{"formula": "Co2CrGaO6", "sg": "R3", "xc": "WC", "magnetic moment per atom [Bohr magnetons per atom]": 0.30}
{"formula": "W4CoAl3", "sg": "Cm", "xc": "GGA-PBEsol", "magnetic moment per atom [Bohr magnetons per atom]": 0.10}
{"formula": "MnFe2Pd2Ni7", "sg": "Pmm2", "xc": "vdW-DF", "magnetic moment per atom [Bohr magnetons per atom]": 1.19}
{"formula": "PtNi7", "sg": "P-6m2", "case": "uniaxial [11-20] strain of +1.5%", "xc": "r²SCAN", "magnetic moment per atom [Bohr magnetons per atom]": 0.68}
{"formula": "Fe3Co3Pd2", "sg": "P4mm", "case": "under 6 GPa", "xc": "GGA-PBEsol", "magnetic moment per atom [Bohr magnetons per atom]": 1.73}
{"formula": "CoPd", "sg": "Pmma", "experimental value": "CoPd (phase not stated): saturation moment per atom 1.16 μB", "xc": "vdW-DF", "magnetic moment per atom [Bohr magnetons per atom]": 1.10}
{"formula": "TiCoCu", "sg": "I4mm", "case": "under 7.5 GPa", "xc": "TPSS", "magnetic moment per atom [Bohr magnetons per atom]": 0.15}
{"formula": "USbS", "sg": "I4/mmm", "xc": "LDA", "magnetic moment per atom [Bohr magnetons per atom]": 0.84}
{"formula": "MnCo2Ge", "sg": "Fm-3m", "case": "+1% biaxial strain in the (111) plane", "experimental value": "unstrained MnCo2Ge (Fm-3m): saturation moment per atom 1.28 μB", "xc": "r²SCAN", "magnetic moment per atom [Bohr magnetons per atom]": 1.26}
{"formula": "Co3Ni3Sn2", "sg": "R3m", "xc": "r²SCAN", "magnetic moment per atom [Bohr magnetons per atom]": 0.67}
{"formula": "VPtSe2Te2", "sg": "Cm", "case": "spins 120° spiral", "xc": "LDA", "magnetic moment per atom [Bohr magnetons per atom]": 0.00}
{"formula": "TiTaFeCo", "sg": "F-43m", "case": "-1% biaxial strain in the (001) plane", "xc": "LDA", "magnetic moment per atom [Bohr magnetons per atom]": 0.26}